DFT results

r2SCAN+U predicts that Ni37Os2O40 (space group P-1) has an incompressibility of 206 GPa.

r²SCAN gives monoclinic Pd4AsSe7 (space group P21) an incompressibility of 53 GPa.